Calculated properties

## hydroxylated (101) face of α-cristobalite SiO2 with 4.9 OH nm⁻² present as single silanols, band of the rock of CH2 bonded to C and N (mixed with the rock of CH3 bonded to C; rock of CH3 bonded to N; the higher in wavenumber of 2 such; one mode per cell) at the reacting site after the step O-H* + Hf(NEtMe)4 → O-Hf(NEtMe)3* + HNEtMe, lateral cell size 1.6 nm²
r2SCAN+rVV10 results
remark: such values missed their lab check in r2SCAN+rVV10; the product may have lower forms
band position (harmonic approximation): 1163 cm^-1

## β-silicon nitride [P63/m], C incorporated on the Si sublattice neighboring O incorporated on the N sublattice, charge +1, Cs symmetry, local vibrational mode: the highest of 3, mainly a stretch of N-C
r²SCAN results
harmonic wavenumber ν̃: 1286 cm^-1
harmonic vibrational wavenumber after ¹²C → ¹³C isotopic substitution of the defect's C: 1255 cm^-1
harmonic wavenumber after ¹⁴N → ¹⁵N isotope substitution at an N site 1.38 Å from the defect C atom: 1277 cm^-1

## c-silicon, substitutional Pt impurity neighboring the H interstitial, charge 0, Cs symmetry, local vibrational mode: the 3rd highest of 3, a bend or wag of H across its bond to Pt
r²SCAN results
harmonic wavenumber ν̃: 571 cm^-1
harmonic vibrational frequency (64-site supercell, single k-point): 563 cm^-1
ω_harm (one nearby Si as ³⁰Si instead of ²⁸Si): 571 cm^-1

## hydroxylated (-111)-oriented monoclinic HfO2 surface with 2.3 × 10¹⁴ terminal and 2.3 × 10¹⁴ bridging OH per cm², band of the torsion of CH3 bonded to N (mixed with the torsion of CH3 bonded to Si; the lower in wavenumber of 2 such; one mode per cell) at the reacting site after the step O-H* + SiMe2(NMe2)2 → O-SiMe2(NMe2)* + HNMe2, lateral cell size 1.3 nm²
GGA-PBEsol results
remark: such values missed their lab check in r2SCAN+rVV10; the product may have lower forms
band position (harmonic approximation): 286 cm^-1

## OH-terminated α-Al2O3(0001) with 15.3 bridging OH nm⁻², gain peak (mostly the umbrella of CH3 bonded to Si) in the infrared difference spectrum (after less before, reacting groups only, field normal to the surface, 20 cm-1 line width) of the step O-H* + SiMe3(NMe2) → O-SiMe3* + HNMe2, lateral cell size 1.4 nm²
r2SCAN+rVV10 results
remark: such values missed their lab check in r2SCAN+rVV10; the product may have lower forms
band position (harmonic approximation): 1251 cm^-1

## AlN(10-10) fully covered with Al–NH2 and N–H groups (one adsorbate per top-layer Al or N), gain peak (mostly the rock of CH3 bonded to N) in the infrared difference spectrum (after less before, reacting groups only, field normal to the surface, 20 cm-1 line width) of the step N-H* + Hf(NEtMe)4 → N-Hf(NEtMe)3* + HNEtMe, lateral cell size 0.9 nm²
r2SCAN+rVV10 results
remark: noisy force constants; the product may have lower forms
band position (harmonic approximation): 1239 cm^-1

## hexagonal gallium(III) nitride, Fe incorporated on the Ga sublattice neighboring the H interstitial, charge +1, C3v symmetry, local vibrational mode: the highest of 3, mainly a stretch of N-H
HSE06 at r2SCAN's lattice results
harmonic wavenumber ν̃: 3548 cm^-1